## WAuSe4 (space group P2/m)
DFT (LDA) results
DOS within ~0.4 eV of EF: 0.444 states/eV per atom